At the r²SCAN+U level, CuBO4H4Cl [P4/n] shows a mean Cu Bader volume of 9.7 Å³, a mean H Bader volume of 2.2 Å³, a mean B Bader volume of 1.1 Å³, a mean O Bader volume of 13.9 Å³ and a mean Cl Bader volume of 30.5 Å³. According to DFT-r2SCAN, intermetallic WMo2Cr3 [Cmmm] has a mean W Bader volume of 17.1 Å³, a mean Mo Bader volume of 15.7 Å³ and a mean Cr Bader volume of 11.1 Å³. According to DFT-r2SCAN, intermetallic AgZnIn [P3m1] has a mean Ag Bader volume of 19.6 Å³, a mean Zn Bader volume of 16.3 Å³ and a mean In Bader volume of 21.2 Å³. At the DFT-r2SCAN level, intermetallic NdCu9Sn4 [I4/mcm] shows a mean Nd Bader volume of 21.9 Å³, a mean Cu Bader volume of 13.6 Å³ and a mean Sn Bader volume of 20.3 Å³. According to DFT-r2SCAN, Ti4N3 [I4/mmm] has a mean Ti Bader volume of 10.2 Å³ and a mean N Bader volume of 11.5 Å³. At the DFT-r2SCAN level, the rubidium palladium fluoride RbPd2F5 [Imma] shows a mean Rb Bader volume of 26.3 Å³, a mean Pd Bader volume of 15.8 Å³ and a mean F Bader volume of 14.2 Å³. At the DFT-r2SCAN level, intermetallic Hf3Ni2Cu3 [P-62m] shows a mean Hf Bader volume of 13.8 Å³, a mean Ni Bader volume of 15.8 Å³ and a mean Cu Bader volume of 16.6 Å³. At the DFT-r2SCAN level, Nb4Ti2Ge3C3 [C2/c] shows a mean Ti Bader volume of 9.2 Å³, a mean Nb Bader volume of 13.1 Å³, a mean Ge Bader volume of 20.3 Å³ and a mean C Bader volume of 12.0 Å³. At the DFT-r2SCAN level, PtIr2Mg3YLa2 [Amm2] shows a mean La Bader volume of 22.4 Å³, a mean Y Bader volume of 16.3 Å³, a mean Mg Bader volume of 7.3 Å³, a mean Ir Bader volume of 36.4 Å³ and a mean Pt Bader volume of 42.5 Å³. At the DFT-r2SCAN level, intermetallic CaYAu2In4 [Amm2] shows a mean Ca Bader volume of 14.5 Å³, a mean Y Bader volume of 17.6 Å³, a mean Au Bader volume of 27.9 Å³ and a mean In Bader volume of 24.3 Å³. According to r²SCAN+rVV10, the gold neptunium iodide AuNpI5 [C2/c] has a mean Au Bader volume of 29.2 Å³, a mean Np Bader volume of 20.9 Å³ and a mean I Bader volume of 47.3 Å³. According to r²SCAN+U, the cobalt manganese scandium oxide CoMnSc2O6 [P2_1/c] has a mean Co Bader volume of 8.5 Å³, a mean Mn Bader volume of 6.5 Å³, a mean Sc Bader volume of 8.4 Å³ and a mean O Bader volume of 11.4 Å³. According to DFT-r2SCAN, intermetallic NbNiIrAl [I-4m2] has a mean Nb Bader volume of 12.7 Å³, a mean Ni Bader volume of 13.4 Å³, a mean Ir Bader volume of 24.6 Å³ and a mean Al Bader volume of 6.5 Å³. According to r²SCAN+rVV10, the rubidium copper chloride Rb2CuCl3 [Pnma] has a mean Rb Bader volume of 26.7 Å³, a mean Cu Bader volume of 15.2 Å³ and a mean Cl Bader volume of 31.9 Å³. At the DFT-r2SCAN level, the strontium gold zinc germanide SrAuZn2Ge [I4mm] shows a mean Sr Bader volume of 18.7 Å³, a mean Au Bader volume of 27.7 Å³, a mean Zn Bader volume of 16.1 Å³ and a mean Ge Bader volume of 23.8 Å³. At the r²SCAN+rVV10 level, Ba4Te3Se [Pmmm] shows a mean Ba Bader volume of 29.6 Å³, a mean Te Bader volume of 55.2 Å³ and a mean Se Bader volume of 47.5 Å³. At the DFT-r2SCAN level, Zn2(BO3)Cl [R-3c] shows a mean Zn Bader volume of 11.3 Å³, a mean B Bader volume of 1.7 Å³, a mean O Bader volume of 16.5 Å³ and a mean Cl Bader volume of 35.0 Å³. At the DFT-r2SCAN level, the rhenium technetium oxide ReTcO6 [Fm-3m] shows a mean Re Bader volume of 9.0 Å³, a mean Tc Bader volume of 9.0 Å³ and a mean O Bader volume of 13.8 Å³. According to DFT-r2SCAN, Sr3C3Te [P-6m2] has a mean Sr Bader volume of 20.2 Å³, a mean C Bader volume of 19.5 Å³ and a mean Te Bader volume of 50.6 Å³. According to DFT-r2SCAN, MnNiIrGa [I-4m2] has a mean Mn Bader volume of 9.9 Å³, a mean Ni Bader volume of 11.7 Å³, a mean Ir Bader volume of 19.2 Å³ and a mean Ga Bader volume of 11.2 Å³. According to DFT-r2SCAN, LaPd3Sb2 [C2/m] has a mean La Bader volume of 22.6 Å³, a mean Pd Bader volume of 19.8 Å³ and a mean Sb Bader volume of 22.9 Å³. At the r²SCAN+U level, the plutonium vanadium oxide PuV3O9 [C2/c] shows a mean Pu Bader volume of 19.0 Å³, a mean V Bader volume of 7.8 Å³ and a mean O Bader volume of 19.6 Å³. According to DFT-r2SCAN, MnCu6Ge2 [C2/m] has a mean Mn Bader volume of 11.0 Å³, a mean Cu Bader volume of 12.3 Å³ and a mean Ge Bader volume of 16.3 Å³. At the DFT-r2SCAN level, the palladium gold hydride Pd5AuH4 [C2/m] shows a mean Pd Bader volume of 15.4 Å³, a mean Au Bader volume of 18.8 Å³ and a mean H Bader volume of 2.9 Å³.